{"compound": "monoclinic CaP₇", "space_group": "P2₁/c", "method": "r2SCAN meta-GGA", "number of 3p electrons per phosphorus atom in filled states": 3.5, "mean energy of the filled phosphorus 3p states measured from the valence band edge [eV]": -3.94}
{"compound": "cubic InRhNiY", "space_group": "F-43m", "method": "r2SCAN meta-GGA", "site-resolved magnetic moment (Ni) [Bohr magnetons]": 0.41, "site-resolved magnetic moment (Rh) [Bohr magnetons]": 0.22}
{"compound": "monoclinic Cu₃Rh₂Sc₄", "space_group": "C2/m", "method": "r2SCAN meta-GGA", "Rh-site V_zz [×10²¹ V/m²]": -9.13, "rhodium electric field gradient (EFG) asymmetry parameter": 0.18}
{"compound": "monoclinic CaMoP₂O₈", "space_group": "C2/m", "method": "r²SCAN+U", "CBM effective mass [m_0]": 16.00}
{"compound": "orthorhombic AuYSrTe₂Se", "space_group": "Cmcm", "method": "r²SCAN+rVV10", "calculated density [g/cc]": 6.96}
{"compound": "tetragonal SnRh₁₅Ti₄", "space_group": "P4/mmm", "method": "r2SCAN meta-GGA", "unscreened Drude plasma energy [eV]": 4.53, "lowest unscreened intraband plasma energy over electric-field directions [eV]": 3.54, "lowest plasmon frequency [eV]": 9.91, "localized surface plasmon resonance quality factor −ε_1/ε_2 at 633 nm": 0.09, "absorptance averaged over the solar spectrum in the opaque limit [%]": 32, "T_lum (film thickness 10 nm) [%]": 10}
{"compound": "monoclinic ordered CuSe₁.₅S₀.₅", "space_group": "Pm", "method": "r2SCAN meta-GGA", "Cu 3d PDOS at E_F (states/eV/Cu atom)": 0.38, "Se 4p PDOS at E_F (states/eV/Se atom)": 0.49, "S 3p PDOS at E_F (states/eV/S atom)": 0.41}
{"compound": "orthorhombic NiVB", "space_group": "Cmcm", "method": "r2SCAN meta-GGA", "average Bader volume of V [Å^3]": 8.4, "average Bader volume of Ni [Å^3]": 11.8, "average Bader volume of B [Å^3]": 8.2}